- TiNbRu₂ (P4/mmm): DFT-PBE (remark: doubtful) Drude plasma energy (along c) 4.031 eV
- TiWRuCo (P4mm): DFT-PBE Drude plasma energy (along c) 3.918 eV, resistivity times mean free path, ρλ (mean over directions) 9.846 10⁻¹⁶ Ω m², resistivity times mean free path, ρλ (in the basal plane) 9.005 10⁻¹⁶ Ω m², resistivity times mean free path, ρλ (along c) 12.11 10⁻¹⁶ Ω m²